Computed values

- CuBe$_2$GaS$_4$ in I$\bar{4}$2m: r2SCAN u$_{rms}$ of Cu along c at 298 K 0.098 Å, Cu RMS displacement ⊥ c at 298 K 0.102 Å, u$_{rms}$ of Be along c at 298 K 0.092 Å, Be RMS displacement ⊥ c at 298 K 0.092 Å, u$_{rms}$ of Ga along c at 298 K 0.077 Å, Ga RMS displacement ⊥ c at 298 K 0.082 Å
- Th(SO4)(OH)2 in Pnma: r2SCAN formation enthalpy -2.20 eV per atom